Computed values

Task: estimate the HSE result for R-niobium(V) oxide [C2/m] (-1.2% uniaxial strain along [001]).
Answer: longest distance from Nb to its first shell of neighbours 2.191 Å and mean transverse strain 0.180 %